DFT results

Crystal, Symmetry, Case, Method, Remark, Log10 of the diffusivity in m²/s (100 °C), Log10 of the diffusivity in m²/s (400 °C), Log10 of the diffusivity in m²/s (800 °C), Activation energy of diffusion (Arrhenius slope at 400 °C) [eV], Log10 of the diffusion prefactor D0 in m²/s (400 °C)
AlTi₂C, #194, "interstitial Ar (Arᵢ) diffusion, kick-out path with Ar replacing Al, parallel to [001], the direction of lowest diffusivity", RPBE + harmonic transition-state theory on rescaled r²SCAN geometries and vibrations, "not checked against measurements; one hop wasn't confirmed by a DFT saddle, so a barrier may be higher; a lower path may have been missed; most of the impurity would be trapped at vacancies, so a measured diffusivity would be lower", -81.0, -47.2, -31.6, 5.61, -5.2
Zr (zirconium), #194, "interstitial F (Fᵢ) diffusion, approximately isotropic, value for the fastest direction", PBEsol + harmonic transition-state theory on rescaled r²SCAN geometries and vibrations, not checked against measurements, -22.7, -15.4, -12.0, 1.21, -6.3
NbN (niobium(III) nitride), #187, "interstitial O (Oᵢ) diffusion, along [001], the fastest diffusion direction", r²SCAN + harmonic transition-state theory, "not checked against measurements; a lower path may have been missed; most of the impurity would be trapped at vacancies, so a measured diffusivity would be lower", -52.1, -31.5, -22.0, 3.42, -5.9
NbB₂ (niobium diboride), #191, "interstitial F (Fᵢ) diffusion, easiest diffusion direction, lying in (001)", r²SCAN+rVV10 + harmonic transition-state theory on rescaled r²SCAN geometries and vibrations, "not checked against measurements; the real crystal is probably full of vacancies, unlike this ideal one; most of the impurity would be trapped at vacancies, so a measured diffusivity would be lower", -12.7, -10.1, -8.9, 0.43, -6.9
RhAl (rhodium aluminide), #221, interstitial Ar (Arᵢ) diffusion, r²SCAN+rVV10 + harmonic transition-state theory on rescaled r²SCAN geometries and vibrations, "not checked against measurements; the small cell strains the interstitial, raising its energy; the small cell strains the saddle, raising its energy; a lower path may have been missed; most of the impurity would be trapped at vacancies, so a measured diffusivity would be lower", -10.4, -8.9, -8.2, 0.25, -7.1
ZrN (zirconium(III) nitride), #225, interstitial O (Oᵢ) diffusion, r²SCAN+rVV10 + harmonic transition-state theory on rescaled r²SCAN geometries and vibrations, "not checked against measurements; most of the impurity would be trapped at vacancies, so a measured diffusivity would be lower", -38.2, -23.7, -17.0, 2.41, -5.7
AlOs, #221, interstitial Ar (Arᵢ) diffusion, PBEsol + harmonic transition-state theory on rescaled r²SCAN geometries and vibrations, "not checked against measurements; the small cell strains the interstitial, raising its energy; the small cell strains the saddle, raising its energy; most of the impurity would be trapped at vacancies, so a measured diffusivity would be lower", -11.9, -9.8, -8.8, 0.35, -7.1
AlSc, #221, interstitial He (Heᵢ) diffusion, RPBE + harmonic transition-state theory on rescaled r²SCAN geometries and vibrations, "not checked against measurements; most of the impurity would be trapped at vacancies, so a measured diffusivity would be lower", -9.7, -8.1, -7.3, 0.27, -6.1